Simulation summary

* KScIn$_2$Br$_6$ (R3, no. 146): evGW@r2SCAN computed minimum direct band gap 5.662 eV
* Ta$_2$Si$_5$C$_7$ (R3m, no. 160), at the lattice parameters of Ti$_2$Si$_5$C$_7$: PBEsol electronic density of states near the Fermi level (within about 0.4 eV) 0.222 states/eV per atom
* SnPbSe2 (P4/mmm): r2SCAN cell volume per atom 28 Å³/atom
* Ca$_4$FeNi$_2$C$_5$ (C2/m, no. 12), (001) in-plane biaxial strain of +3%, no out-of-plane cell relaxation: PBEsol (remark: not the ground state) magnetic moment 0.2 μ_B/atom
* SnHfMoS$_6$ (P3m1, no. 156): TPSS (remark: doubtful: it includes the strain energy of another functional's geometry) heat of formation -0.8 eV atom⁻¹
* HfZrCo$_2$Cu$_2$Zn$_2$ (P$\bar{4}$m2, no. 115): HISS magnetic moment 0.4 μ_B/atom
* Y$_3$CoZn$_2$ (P4/mmm, no. 123): WC spin polarization ratio near the Fermi energy -10.31 %, highest spin moment of any atom 0.785 Bohr magnetons
* FeGaO4 (I41md), -0.8% biaxial strain in the (001) plane: HSE12s (remark: doubtful: the gap is so narrow that the bands may be crossed or inverted) computed energy gap 0.1 eV
* Li$_2$HgGeS$_2$Se$_2$ (Fmm2, no. 42), +2% isotropic strain within the (001) plane: HSE06 longest S–X distance (X = first-shell neighbor) 2.663 angstrom, lattice strain perpendicular to the (001) planes -2.499 %
* NbV$_3$Mo$_2$Si$_2$ (Pmm2, no. 25), +1.5% [010] uniaxial strain: HSE06 cell volume per atom 14 Å³/atom
* TaRuCu$_3$Pt (R3m, no. 160): r2SCAN+SOC electronic density of states near the Fermi level (within about 0.4 eV) 0.780 states/eV per atom
* Ti$_3$Sn (Pm$\bar{3}$m, no. 221): PBEsol incompressibility 123 GPa